Calculated properties

[LDA on r2SCAN+rVV10 geometries] Pca2_1 Hf₀.₅Zr₀.₅O₂ (111) slab in vacuum (5 cation layers), P along c, Hf and Zr ordered on alternate planes, F substituted for 4 O per 45 Å² on each face, 2 F per O removed (remark: not checked against measurements; includes the effect of the field from its faces' net charge): surface excess energy per unit area, averaged over the top and bottom surfaces and referenced to the crystal and free HF and H₂O at 0 K = -1.050 J m⁻², E_form referenced to monoclinic P21/c bulk and free molecular HF and H₂O at 0 K = -254.3 meV per cation